Computed values

Crystal & Symmetry & System & Theory & γ$_{surf}$ [J m⁻²] \\
\hline
Li3InGa & R3m & (11-20) surface, 11.5 Å film & PET-OMat-S (machine-learned potential) & 0.64 \\
Mg$_3$Zn$_2$O$_5$ & #139 & (1 1 0) facet, 8.5 Å film & r2SCAN+D3(BJ)-ATM & 1.16 \\
B20 manganese monosilicide & #198 & (0 0 1) facet, 6.8 Å film & PET-OMat-S (machine-learned potential) & 2.06 \\
Pt$_2$GeSi & #51 & (1 0 0) facet, 9.8 Å film & PET-MAD-S 1.6 (machine-learned potential) & 0.61 \\